- CsTlCaSi4O10 (space group P-1): GGA-PBEsol net spin moment 0.00 μ_B/atom
- (21-30) TiNbMo surface (space group P3m1): r²SCAN surface energy per unit area 2.51 J/m²
- BaO (space group F-43m): r²SCAN mass density 4.90 g/cm3, cohesion energy 5.10 eV/atom; vs measured: BaO (Fm-3m): cohesive energy 5.15 eV per atom (from formation heats); BaO (cubic, Fm-3m): density 5.992 g/cm³ (single crystal, 298 K)
- (104) V6ReFe surface (space group I4/mmm): r²SCAN surface energy per unit area 3.07 J/m²
- Pt4Cu5Zn (space group P4/m): r²SCAN volume per atom 13.2 Å^3/atom
- InSbTe2 (space group R-3m): r²SCAN+rVV10 shear modulus G 25 GPa, elastic modulus 63 GPa
- cadmium selenide (CdSe) (space group C2/m), spin-unpolarized: HSE calculated band gap 0.73 eV; vs measured: CdSe (phase not stated): band gap 1.74 eV (bulk, direct)
- CsSc6Zr3Te12 (space group P-62m): r²SCAN+rVV10 calculated band gap 0.00 eV
- Ti3Au2C2 (space group R-3m): r²SCAN mass density 9.92 g/cm3, energy above the convex hull of competing phases -8 meV per atom, cohesion energy 5.94 eV/atom, Fermi-level density of states 0.48 per eV per atom
- triclinic CuWO4 (space group P-1), start: r²SCAN: spin-polarised G₀W₀@r²SCAN (with r²SCAN+U's spin-orbit coupling added) G0W0 quasiparticle band gap including spin-orbit coupling (r2SCAN starting point) 2.27 eV, conduction band edge spin splitting (r2SCAN+G0W0 with SOC) 0.00 eV, r2SCAN+G0W0+SOC separation between the conduction band edge and the lowest unoccupied d state 0.00 eV
- BaCo2B2 (space group I4/mmm): r²SCAN formation enthalpy -0.22 eV/atom
- Mg3BN3 (space group P63/mmc): r²SCAN mass density 2.42 g/cm3, energy above the convex hull of competing phases 12 meV per atom, cohesion energy 4.71 eV/atom; vs measured: density 2.4 g/cm³ (hexagonal, Mg3BN3(I), low-pressure phase, calculated from lattice parameters)